Simulation summary

Compound & Symmetry & System & Theory & Remark & Result & expt. \\
\hline
Mg3CdZr4Zn4 & I4mm & - & DFT-PBEsol & - & atomic volume 19 A^3/atom & - \\
Ti2CuGe & P4/mmm & +1% biaxial strain in the (001) plane & PET-OMat-S (machine-learned potential) & - & atomic volume 15 A^3/atom & - \\
trigonal Sc2O2Se & P-3m1 & -2% uniaxial strain along [0001] & MS-PBEl & - & atomic volume 15 A^3/atom & - \\
orthorhombic molybdenum & Fddd & - & PBEsol+DMFT & - & largest long-lived d-shell local moment in the paramagnetic state 0.033 μB; maximum instantaneous local moment of a d shell 1.754 μB; quasiparticle mass enhancement factor m*/mb 1.106 & - \\
RuMo2Al & Ama2 & - & OFR2 & doubtful: it includes the strain energy of another functional's geometry & enthalpy of formation -0.2 eV/atom & - \\
orthorhombic Al2NP & Pmn2_1 & - & DFT-PBEsol & without LO-TO splitting & maximum zone-center phonon frequency (no LO-TO splitting) 621 cm^-1 & - \\
orthorhombic Ta3Rh5 & Cmmm & -0.8% biaxial strain in the (001) plane & MACE-MPA-0 (machine-learned potential) & - & atomic volume 15 A^3/atom & - \\
wurtzite aluminum phosphide & - & at 1 GPa & DD-RSH-CAM & - & calculated VBM–CBM gap 2.7 eV & AlP (zincblende, F-43m) at ambient pressure: band gap 2.45 eV (298 K, indirect) \\